Simulation summary

Sc9Ti2Ta2C11 (space group P-1) was studied in r2SCAN meta-GGA, where its modulus of rigidity equals 112 GPa and its Young's modulus of elasticity equals 265 GPa.
Within r2SCAN+rVV10, Sn4Se9 (space group P-3m1, trigonal) (remark: the magnetic order is undecided) is found to have a total magnetic moment per atom of 0.00 μB per atom.
Within HSE06 hybrid DFT, TbCuTeS (space group P21/c, monoclinic) is found to have an enthalpy of formation of -1.38 eV/atom.
Ba4TiTe2O12 (space group R-3m, rhombohedral) was studied in r2SCAN meta-GGA, where its ρ_calc equals 6.53 g cm⁻³, its ΔE vs. competing phases equals 22 meV atom⁻¹ and its cohesion energy equals 5.17 eV/atom.
LiV6O7 (space group C2/m, monoclinic) was studied in r2SCAN meta-GGA, where its total magnetic moment per atom equals 0.00 μB per atom.
Mg2Sc2O5 (space group Cmcm) was studied in r2SCAN meta-GGA, where its self-trapping energy for holes equals 0.55 eV and its depth of the hole polaron level equals 1.84 eV.
Ni5SbTe2 (space group I4/mmm, tetragonal) was studied in r2SCAN+rVV10, where its sliding barrier ΔE_slide equals 10.67 meV/Å^2 and its energy barrier for interlayer sliding at the more resistant gap if two exist equals 10.67 meV/Å^2.
Zr4AlPb2N2 (space group R3m) was studied in r2SCAN meta-GGA, where its total magnetic moment per atom equals 0.00 μB per atom.
The (100) surface of Zr3P (space group P42/n) was studied in r2SCAN meta-GGA, where its surface formation energy equals 1.96 J/m^2.
Within r2SCAN meta-GGA, the (201) EuAg3MgIr3(SO4)8 surface (space group C2/m, monoclinic) is found to have a surface formation energy of 0.55 J/m^2.
Within r2SCAN meta-GGA, NiPd3Si4 (space group Pmc21, orthorhombic) is found to have a ρ_calc of 7.25 g cm⁻³, a ΔE vs. competing phases of 27 meV atom⁻¹, a cohesion energy of 4.94 eV/atom and a total DOS at the Fermi energy of 0.25 per eV per atom.
the (-111) Hf2Ta4Rh7Sb7 surface (space group P1, triclinic) was studied in r2SCAN meta-GGA (remark: may be polar), where its surface formation energy equals 1.78 J/m^2.
Within r2SCAN meta-GGA, the (0001) surface of RbNbS2 (space group P63/mmc) is found to have a surface formation energy of 0.41 J/m^2.
Within the study of adsorption in HSE06 (starting from r2SCAN's structures), the (0001) Ni3In2Se surface (space group R-3m, rhombohedral) is found to have a HSE06 adsorption energy of H of -0.62 eV, a HSE06 adsorption energy of S of -1.11 eV and a HSE06 adsorption energy difference ΔE_H* − ΔE_S* of 0.49 eV.
Within r2SCAN+rVV10, CsK2SnBS5 (space group P-1, triclinic) is found to have a total magnetic moment per atom of 0.00 μB per atom.
Within r2SCAN meta-GGA, α-Al2O3 (space group R-3c, rhombohedral) is found to have a ρ_calc of 3.99 g cm⁻³, a ΔE vs. competing phases of -313 meV atom⁻¹ and a cohesion energy of 6.45 eV/atom. Measurements on it find a density of 3.98 g/cm³ (corundum) and a cohesive energy of 731 kcal/mol, or 6.34 eV per atom (corundum).